First-principles data

Task: estimate the HISS result for N-doped amorphous In-Zn-O (one N_O, In:Zn = 1:5) (O site with bond lengths of 1.98, 2.01 Å (O–Zn) and 2.16, 2.23 Å (O–In) before defect formation, εF at the CBM, μ = ½E(N2) and ½E(O2)) (remark: a learned potential made the glass; not checked against measurements, and a related check on crystals missed; a single hole may be bound too weakly; one site in one model).
Answer: defect formation energy, q = 0 4.87 eV